Q: What does r2SCAN+U give for beta-Ni2P2O7?
A: The energy of formation is -2.09 eV/atom.

Q: What does r2SCAN+rVV10 give for Mn4Rh4IrSb (R3m, no. 160)?
A: The net moment is 1.80 μB/atom.